Calculated properties

When the band of the antisymmetric Si-C stretch of C bonded to four Si (mixed with the rock of SiH3 bonded to C; one mode per cell) at the reacting site after the step SiH4(g) → SiH3* + H* (at the two atoms of one dimer (bare Si and bare C)) on pristine Si(001)(2×1) (simulation cell of 2.4 nm²) is calculated with DFT-PBEsol (remark: not checked against measurements; another conformer than in r2SCAN+rVV10; the product may have lower forms; rough, from few k-points), the integrated IR absorption intensity per cell, summed over both in-plane polarisations is 650 km/mol.